- MoO2Cl2(ads) → MoOCl2(ads) + O(ads) on Si-terminated tetragonal MoSi2(112): harmonic transition-state theory on optB88-vdW//rev-vdW-DF2 (remark: the same calculation in rev-vdW-DF2 missed its lab check on barriers) base-10 logarithm of the forward reaction rate constant in s⁻¹ at 200 °C 8.1, base-10 logarithm of the forward reaction rate constant in s⁻¹ at 300 °C 8.9, base-10 logarithm of the forward reaction rate constant in s⁻¹ at 400 °C 9.5, base-10 logarithm of the per-site reverse rate constant in s⁻¹ at 300 °C and unit coverages 5.7, log10 of the reactive sticking coefficient at 300 °C 0.0
- the gas-phase dissociative ionization e⁻ + Hf(NEtMe)3 → Hf(NEtMe)2⁺ (rearranged) + NEtMe + 2 e⁻: r2SCAN-D4//ωB97X-D3(BJ) (remark: not checked against measurements) thermochemical onset at 0 K 8.90 eV
- gas-phase reaction NiCl2 → NiCl + Cl: optB88-vdW//PBE0-D3(BJ) reaction enthalpy Δ_rH at T = 298 K 373.7 kJ mol⁻¹
- rutile TiO2 with 3 substitutional Ga_Ti and 1 interstitial Ga in 12 formula units, lowest-energy config. found, stress = 0, SG P1, ideal rutile axes, a ≤ b: r2SCAN+rVV10 (remark: not checked against measurements; the rutile cell can't hold a distortion that may lower it; undoped rutile TiO2 comes out much too soft; includes local shifts around the defects) average Ti polar off-centering along a 0.022 Å, mean Ti polar displacement ⟨u_b⟩ 0.001 Å, polar displacement parallel to c averaged over titanium sites 0.032 Å, ionic polarisation (point-charge model, formal valences) 5.9 μC/cm2
- SiH2CH3* dissociation to CH3* + SiH2* over the Ru/Si-terminated CsCl-type RuSi(110) slab: rev-vdW-DF2 length of the breaking C-Si bond in the transition state 2.36 Å, ν‡ (magnitude of the imaginary frequency, fixed slab) 147 cm⁻¹, q_Bader(ads) at the TS -0.11 e, zero-point energy correction to the forward activation energy -0.05 eV
- a-InGaZnO4 at a low density of 4.75 g/cm³, O atom (neighbours Ga at 1.84 Å (which has 4 O), Ga at 1.90 Å (4 O), In at 2.11 Å (4 O); 2.3 Å from the defect) at an O vacancy (charge +2; the missing O was bonded to 1 In and 2 Ga; nearest metals In at 2.5 Å, Ga at 2.6 Å, Ga at 2.8 Å, Zn at 3.3 Å and Zn at 3.3 Å), broadened by 1 eV, energy scale aligned to the experimental peak of ZnO: r2SCAN with half a core hole (remark: such values missed their lab check; a learned potential made the glass) photon energy at which the O K-edge absorption cross section first reaches 0.25 Mb 531.74 eV, normalized first moment of the O K-edge XAS spectrum over 528–548 eV 539.03 eV, O K-edge XANES peak energy (peak 1 of 2) 535.4 eV, E_peak (O K-edge XAS, 2nd of 2 peaks) 538.9 eV
- one N atom on unsupported pristine single-layer graphene: r2SCAN+rVV10 (remark: r2SCAN+rVV10 missed the one such barrier measured; bonds of the sheet break open; the atom probably desorbs more easily than it passes) activation barrier for migration from the landing site through the 2D layer 4.47 eV
- hydroxylated monoclinic HfO2(-111), with 2.3 terminal OH and 2.3 bridging OH per nm², Cl atom (in Cl3MoO; bonded to Mo, and to Hf of the surface; Cl-Mo 2.56 Å, Cl-surface Hf 2.62 Å) of the adsorbed product of the step O-H* + MoOCl4 → O-MoOCl3* + HCl, coverage 0.76 per nm²: HSE06 ΔSCF on r2SCAN+rVV10 geometries (remark: not checked against measurements; the product may have lower forms) Cl 2p3/2 BE shift (reference: Cl attached to Mo in MoOCl4 vapor) -2.27 eV
- reaction SiBr2I(g) + e⁻ → SiBrI⁺(g) + Br(g) + 2e⁻: PBE0-D3(BJ)//ωB97X-D3(BJ) (remark: not checked against measurements) thermochemical onset at 0 K 11.23 eV
- NiSi2, (112) surface, fluorite structure, unreconstructed, terrace ending in a whole Si-Ni-Si layer, vicinal to (111), third lowest-energy edge termination in PBEsol at midway chemical potentials, whose least coordinated atom is Ni with 4 neighbours, with 1 fewer Si atom per period than the crystal and its terraces would have: LDA on rescaled PBEsol geometries (remark: not checked against measurements) workfunction 4.69 eV
- ZrN in Fm-3m, Sn migration by the interstitial mechanism: r2SCAN meta-GGA (remark: not checked against measurements) migration barrier in all three dimensions 3.00 eV, E_sol of Sn at the highest saddle point (μ_Sn = E_bulk) 15.28 eV, energy cost of the true interstitial over the most stable form, where it replaces a host atom on its site 2.60 eV, direct interstitial hopping barrier (no intermediate substitutional configuration) 0.41 eV
- reaction ScCpCl* → Sc(Cp)* + Cl* on Sc/Si-terminated ScSi(010) (axes c < a < b): r2SCAN+rVV10//rev-vdW-DF2 (remark: the same calculation in rev-vdW-DF2 missed its lab check; the program warned about an electronic state) activation barrier relative to the adsorbed reactant 0.85 eV
- Al(CH3CH(CH2)CH3)2(CH3O) adsorbed on Al-terminated Al3Ta(110): RPBE//rev-vdW-DF2 (remark: the same calculation in rev-vdW-DF2 missed its lab check on binding energies; a bond is so stretched that an adsorbate may be little more than its pieces; some starts fell apart, so it may be short-lived) adsorption Gibbs free energy ΔG_ads(T, p) at T = 200 °C and p = 10 Pa, harmonic approximation 0.75 eV, adsorption Gibbs free energy ΔG_ads(T, p) at T = 300 °C and p = 10 Pa, harmonic approximation 1.06 eV, adsorption Gibbs free energy ΔG_ads(T, p) at T = 400 °C and p = 10 Pa, harmonic approximation 1.36 eV
- reaction Ti(CH3CH(CH3)O)2(NH2)* → Ti(CH3CH(CH3)O)2* + NH2* on N/Ti-terminated TiN(100): harmonic transition-state theory on r2SCAN+rVV10//rev-vdW-DF2 (remark: the same calculation in rev-vdW-DF2 missed its lab check on barriers) base-10 logarithm of the forward reaction rate constant in s⁻¹ at 200 °C -1.0, base-10 logarithm of the forward reaction rate constant in s⁻¹ at 300 °C 1.4, base-10 logarithm of the forward reaction rate constant in s⁻¹ at 400 °C 3.1, base-10 logarithm of the per-site reverse rate constant in s⁻¹ at 300 °C and unit coverages 9.9
- Cu2O(100) slab with 5.6 bridge-bonded OH per nm² (native Cu oxide model), reaction Ru(EtCp)2 → C14H17Ru* + H* (by C-H scission, and then H2O leaves to the gas, taking the surface's OH with it; Ru(EtCp)2 = bis(ethylcyclopentadienyl)ruthenium), 1.43 nm² supercell, gas pressure 10 Pa: transition-state theory on rev-vdW-DF2//r2SCAN+rVV10 (remark: this method missed its lab check on sticking probabilities; an upper limit) lg(r_net / s⁻¹) per site, competing pathways excluded, T = 150 °C -8.0, lg(r_net / s⁻¹) per site, competing pathways excluded, T = 250 °C -6.5, lg(r_net / s⁻¹) per site, competing pathways excluded, T = 350 °C -5.5, lg(r_net / s⁻¹) per site, competing pathways excluded, T = 450 °C -4.8
- normal Ga-O bond near the interface of a-HfO2 on a-InGaZnO4, 1.4 Å into the amorphous InGaZnO4 from interface 2, total charge 0, reaction: among the atoms of Ga-O + H2, a step that breaks Ga-O and H-H and forms Ga-O, In-H, Zn-O and O-H: r2SCAN meta-GGA (remark: one path at one site in one model; a more direct path may be much lower; not checked against measurements) forward activation energy 0.87 eV, back-reaction barrier, E_b,rev 0.98 eV